We ran DFT-PBEsol on CaZrNi4Ge4 in C2/m (+1% biaxial strain in the (100) plane, other dimensions held) and found that its mean distance to the nearest neighbour is 2.455 Å, its shortest distance from Ge to its first shell of neighbours is 2.292 Å and its longest distance from Ge to its first shell of neighbours is 2.483 Å. We ran DFT-PBEsol on a sheet of Ge2CO2 (+1.5% biaxial strain in its plane) and found that its mean distance to the nearest neighbour is 1.844 Å, its height between the outermost atoms is 4.089 Å, its shortest distance from C to its first shell of neighbours is 1.938 Å and its longest distance from C to its first shell of neighbours is 1.938 Å. When Hg2AsI in R3m (under biaxial strain of +1.6% in the (0001) plane, other dimensions fixed) is calculated with DFT-PBEsol, the mean distance to the nearest neighbour is 2.692 Å, the shortest distance from As to its first shell of neighbours is 2.533 Å and the longest distance from As to its first shell of neighbours is 2.642 Å. When Ca2Si2AsP2Cl3 in Cm (in the Ca2Si2AsP2Br3 lattice) is calculated with DFT-PBEsol, the mean distance to the nearest neighbour is 2.431 Å. When alpha-Ge3N4 (under biaxial strain of +1% in the (0001) plane, other dimensions fixed) is calculated with DFT (LDA), the mean distance to the nearest neighbour is 1.830 Å, the shortest distance from N to its first shell of neighbours is 1.824 Å and the longest distance from N to its first shell of neighbours is 1.847 Å. When an ultrathin sheet of Bi2Te3 is calculated with DFT-r2SCAN, the mean distance to the nearest neighbour is 3.105 Å, the height between the outermost atoms is 7.529 Å, the lattice constant a is 4.407 Å and the mean distance from the Bi site to its 6 nearest neighbours is 3.168 Å. When a sheet of GeBi2S2Te2 (+0.8% uniaxial strain in its plane, at right angles to a shortest lattice vector) is calculated with DFT-PBEsol, the mean distance to the nearest neighbour is 2.825 Å, the height between the outermost atoms is 10.66 Å, the shortest distance from S to its first shell of neighbours is 2.538 Å, the longest distance from S to its first shell of neighbours is 2.737 Å and the transverse strain in the plane is -0.283 %. We ran DFT-PBEsol on ζ-Fe2N-type W2C (under uniaxial strain of +2.4% in the [001] direction, other dimensions fixed) and found that its mean distance to the nearest neighbour is 2.110 Å, its shortest distance from W to its first shell of neighbours is 2.110 Å and its longest distance from W to its first shell of neighbours is 2.126 Å.